DFT results

vacuum-separated HfO2 (001) slab containing 6 cation layers and constructed from the monoclinic structure (space group P21/c), with 2 × (O added as a peroxide) on each face per 26 Å² cell
functional: r²SCAN+rVV10
remark: not checked against measurements
surface stress along the 5.09 Å cell edge (tensile positive): -0.96 N/m
surface stress σ_s perpendicular to the 5.09 Å cell vector (negative if compressive): 2.71 N/m
magnitude of the surface shear stress along the 5.09 Å cell edge: 2.55 N/m